Computed values

Tm2YbMg intermetallic (space group No. 225) / PBE / formation energy: 0.0 eV per atom
RbP2N3S (space group P21) / r²SCAN+rVV10 / formation energy: -0.8 eV per atom
LiSrGaP2 (lithium strontium gallium phosphide) (space group No. 14) / PBE / formation energy: -0.8 eV per atom
KAlSi (space group P63/mmc) / LAK / formation energy: -0.1 eV per atom
AuCrS2 (space group P63/mmc) / r2SCAN / formation energy: -0.8 eV per atom
K2CO3 (space group P21/c) / r²SCANh / formation energy: -1.9 eV per atom [expt.: formation enthalpy -1146 kJ/mol, or -1.98 eV/atom (298 K)]
TlBiHg2S4 (thallium bismuth mercury sulfide) (space group No. 13) / r²SCAN+rVV10 / formation energy: -0.3 eV per atom
YbSbO4 (space group Cmmm) / HSE06 / formation energy: -2.2 eV per atom